DFT results

Crystal, Case, Theory, Hirshfeld charge on the Mg atom [e], Least positive Hirshfeld charge on one phenyl ligand [e], Most positive Hirshfeld charge on one phenyl ligand [e], Hirshfeld spin population on the Mg atom, Lowest Hirshfeld spin population on one phenyl ligand, Highest Hirshfeld spin population on one phenyl ligand
gaseous MgPh2⁺, "doublet, cation of: diphenylmagnesium", ωB97X-D3(BJ), 0.61, -0.21, 0.60, 0.01, 0.00, 0.99